First-principles data

With r2SCAN+rVV10, we obtain for a surface Al atom (bonded to 5 O, and to O of the adsorbate; 0.2 Å below the adsorbate-free surface's top heavy atom; one of 2 alike) beside reacted acetic acid (split into C2H3O2 (on Al) and H (on O)) on bare alpha-Al2O3 (1-102) (adsorbate coverage of 0.82 per nm²) (remark: other products may be lower) a min. Al-O bond distance of 1.79 Å, a longest Al-O bond distance of 2.09 Å and a distance from surface Al to the bonded O atom of the adsorbate of 1.89 Å.